{"compound": "KRuO3", "space_group": "P21/m", "method": "r2SCAN", "mean K-site bond distance (CN = 4) [Å]": 2.707}
{"compound": "KPS", "space_group": "P21/m", "method": "r2SCAN", "mean K-site bond distance (CN = 4) [Å]": 3.145}
{"compound": "K2Pb2S3", "space_group": "C2/m", "method": "HSE06", "mean K-site bond distance (CN = 4) [Å]": 3.098}
{"compound": "monoclinic K2HgSiS3Se", "space_group": "Cm, monoclinic", "method": "r2SCAN", "mean K-site bond distance (CN = 4) [Å]": 3.163}
{"compound": "monoclinic K2HgSiSSe3", "space_group": "Cm, monoclinic", "method": "HSE06", "mean K-site bond distance (CN = 4) [Å]": 3.242}